DFT results

According to transition-state theory on r2SCAN+rVV10 (no better than guessing on published processes), the initial uptake of HfCl4 after the inhibitor acetylacetone (enol) (100 Pa; a full layer wherever it stays) on bare C54-TiSi2(001) versus amorphous SiO2 with 4.1 OH per nm² (precursor at 10 Pa) (remark: this method missed its lab check on sticking probabilities; first steps on ideal surfaces, not a film's selectivity; one patch of a glass that a learned potential made; the limits are for a further step that takes 1 s or no time; the slab has a lower form; this approach missed its lab check on selectivity; uptake on TiSi2(001) may be too high) has a lower bound of log10 of the TiSi₂(001)-to-SiO₂ uptake-rate ratio at 150 °C of -18.6, a lower bound of log10 of the TiSi₂(001)-to-SiO₂ uptake-rate ratio at 250 °C of -18.4, a lower bound of log10 of the TiSi₂(001)-to-SiO₂ uptake-rate ratio at 350 °C of -18.3, an upper limit of the base-10 logarithm of the uptake rate on TiSi₂(001) relative to SiO₂ at 150 °C of -10.5, an upper limit of the base-10 logarithm of the uptake rate on TiSi₂(001) relative to SiO₂ at 250 °C of -9.4 and an upper limit of the base-10 logarithm of the uptake rate on TiSi₂(001) relative to SiO₂ at 350 °C of -8.5.
According to binary-encounter-Bethe (BEB) theory on Hartree-Fock orbitals with an ωB97M-V threshold, gaseous Mo(CO)4(CNMe) (name: tetracarbonyl(methyl isocyanide)molybdenum) (remark: not checked against measurements; Hartree-Fock's electronic state may differ from DFT's) has a total electron impact ionisation cross-section at 8 eV of 0.295 Å², a total electron impact ionisation cross-section at 10 eV of 1.51 Å², a total electron impact ionisation cross-section at 12 eV of 2.64 Å², a total electron impact ionisation cross-section at 15 eV of 4.09 Å², a total electron impact ionisation cross-section at 20 eV of 7.63 Å² and a total electron impact ionisation cross-section at 30 eV of 14.3 Å².
According to transition-state theory on rev-vdW-DF2//r2SCAN+rVV10, the reaction N-H* + HfCl4 → N-HfCl3* + HCl at a full inhibitor layer of butanal (bound by butanal → C4H8O*; 0.9 per nm²) on amorphous Si₃N₄ film surface with NH₂ and NH site densities of 4.3 and 4.3 nm⁻², respectively (1.16 nm² cell, gas at 10 Pa) (remark: not checked against measurements; from a constrained structure, not a true saddle; its edge-sharing tetrahedra may be unusually reactive; one patch of a glass that a learned potential made; the slab has a lower form; with estimated vibrations) has a kB T² d ln k/dT for the reaction from the adsorbed state at 250 °C of 0.65 eV, a base-10 logarithm of the unimolecular rate constant from the adsorbed state in s⁻¹ at 250 °C of 6.9, a log10 of the reverse rate constant in s⁻¹ at 250 °C of 12.4 and a log10 of the reactive sticking coefficient at 250 °C of 0.0.
According to DFT-r2SCAN, O-site S in monoclinic ZrO₂ in P2₁/c (on the O site with 3 Zr neighbours at a mean 2.09 Å, net spin 0 μB at charge +4 and 1 μB at charge +3) (remark: it has rearranged away from the named sites; one charge is never the lowest (negative U); one vibration describes it poorly; the host also self-traps holes; such barriers missed their lab check, and real ones can be far lower) has a classical barrier to hole trapping by the defect in charge state +3, from configuration-coordinate curves of 0.20 eV and a Marcus barrier for hole capture in charge state +3 of 0.05 eV.